Crystal & Space group & System & Theory & Result \\
\hline
SnSi9 & No. 82 & - & PET-OMat-S (machine-learned potential) & shear modulus (Hill average) 53.77 GPa; Young's modulus (Hill average) 131.7 GPa; elastic constant C11 141.9 GPa; elastic constant C12 43.64 GPa; elastic constant C13 53.19 GPa; elastic constant C33 134.5 GPa \\
NaCdAsO4 & No. 62 & - & DFT (r2SCAN) & calculated smallest direct gap 2.706 eV \\
Ca3SiSe & No. 74 & -3% biaxial strain in the (001) plane, other dimensions held & MACE-MPA-0+D3(BJ) (machine-learned potential) & energy relative to the unstrained cell 11.93 meV/atom; mean in-plane stress, positive in tension -2.400 GPa \\
In2PAs & P-4m2 & +3% uniaxial strain along [100] & GFN1-xTB (tight binding) & energy relative to the unstrained cell 4.142 meV/atom; uniaxial stress, positive in tension 1.640 GPa \\
NiPSe3 (nickel phosphorus triselenide) & No. 146 & +0.75% biaxial strain in the (0001) plane & r2SCAN+rVV10 & lattice constant a 6.186 Å; lattice constant c 19.60 Å; density 5.010 g/cm³; mean distance to the nearest neighbour 2.275 Å; shortest distance from Ni to its first shell of neighbours 2.564 Å; longest distance from Ni to its first shell of neighbours 2.566 Å \\
NbSnS2Se2 & No. 10 & -2.4% biaxial strain in the (100) plane & DFT (LDA) & density of states within about 0.2 eV of the Fermi level 0.465 states/eV per atom; mean in-plane stress, positive in tension -3.073 GPa \\
PbSc2B2Se7 & No. 155 & - & DFT (r2SCAN) & density 3.526 g/cm³; mean distance to the nearest neighbour 2.167 Å; lattice constant a 6.562 Å; lattice constant c 33.02 Å; mean distance from the Se site to its first shell of neighbours 2.073 Å \\
NiCu2 & I4/mmm & - & DFT (PBE) & mean Fermi velocity 4.616 10⁵ m/s \\